Calculated properties

compound	symmetry	system	functional	remark	result
AlPt2CdBa	I-4m2, No. 119	-	HSE06	-	min. optical phonon freq. at Γ (imag. as negative) 62.17 cm⁻¹
In7As6Sb	R3m	-	LDA	doubtful: it includes the strain energy of another functional's geometry	E_form -0.2 eV atom⁻¹
ZnCuCa2	R3m, No. 160	-	rVV10	-	min. optical phonon freq. at Γ (imag. as negative) 96.54 cm⁻¹
Ti3WC4	Pmm2, No. 25	-	HISS	-	mean atomic volume 10 Å³ per atom
CoNi2Zn3	P4/mmm	-	PET-OMat-S (machine-learned potential)	-	min. optical phonon freq. at Γ (imag. as negative) 128.4 cm⁻¹
Ga4AlN3O3	Pmm2, No. 25	-	HSE06	-	vt (polycrystal) 3.353 km s⁻¹; θD from the mean sound velocity 485.5 K
B7NAs6	R3, No. 146	-	evGW0@PBEsol	-	calculated minimum direct band gap 3.127 eV
AgNaC2	P4/mmm, No. 123	-	PET-MAD-S 1.6 (machine-learned potential)	-	bulk modulus B 42 GPa
ZnAg2Cu2	I4/mmm, No. 139	-	WC	-	density of electronic states g(E) within roughly 0.2 eV on either side of the Fermi level 0.283 states/eV per atom
Zn3SeS2	Cc	-	r2SCAN	-	static relative permittivity 9
CdZnS2	I-42d	-	PBEsol	-	mean atomic volume 22 Å³ per atom
Pt4Si3Ge	Pm, No. 6	uniaxial [001] strain of -3%, laterally clamped	vdW-DF-cx	-	density of electronic states g(E) within roughly 0.2 eV on either side of the Fermi level 0.234 states/eV per atom
MgScTiCSn	Pmmm	-	MACE-MPA-0 (machine-learned potential)	-	min. optical phonon freq. at Γ (imag. as negative) 101.7 cm⁻¹
CdZnGeSe4	I-4, No. 82	-	r2SCAN	-	lattice parameter along the a axis 5.958 Å; cell length c 10.48 Å; D_calc 5.056 g/cc; average nearest-neighbor distance 2.424 Å
HfCaF6	Fm-3m, No. 225	-	PBEsol	-	min. optical phonon freq. at Γ (imag. as negative) 23.11 cm⁻¹; relative permittivity εr (electronic contribution, averaged over directions) 1.949; direction-averaged n(0) 1.396; double refraction (ne − no) 0.000
Ga2CuAuO4	P-6m2, No. 187	-	r2SCAN	-	calculated Eg 0.7 eV
RhSr2	Fm-3m, No. 225	-	WC+SOC	-	density of electronic states g(E) within roughly 0.2 eV on either side of the Fermi level 0.951 states/eV per atom; mean Fermi velocity ⟨vF⟩ 3.314 10⁵ m/s
Na2H2ClF3	Pm	+1.5% biaxial strain in the (001) plane	r2SCAN	without LO-TO splitting	highest Γ-point phonon frequency 2201 cm⁻¹
Ga2Al2In3SbAs6	Cm, No. 8	-	GW (G₀W₀@r2SCAN)	-	calculated Eg 0.9 eV
ZrLa2MgO	P4/mmm, No. 123	-	PBEsol	-	density of electronic states g(E) within roughly 0.4 eV on either side of the Fermi level 0.897 states/eV per atom; highest Γ-point phonon frequency of the simulation cell 499.2 cm⁻¹
TaVB4	P6/mmm	-	rVV10	-	density of electronic states g(E) within roughly 0.2 eV on either side of the Fermi level 0.423 states/eV per atom
ThRbCsGeS4	P2/m, No. 10	-	HSE06	-	D_calc 4.619 g/cc; average nearest-neighbor distance 2.939 Å; lattice parameter along the a axis 7.174 Å; unit cell dimension b 4.186 Å; cell length c 8.140 Å; interaxial angle β in the conventional cell 106.7 °
PbTa2	I4/mmm, No. 139	-	LDA	-	mean atomic volume 19 Å³ per atom
Ga4In2TeS3Se2	Cm, No. 8	-	MACE-MPA-0+D3(BJ) (machine-learned potential)	-	mean atomic volume 26 Å³ per atom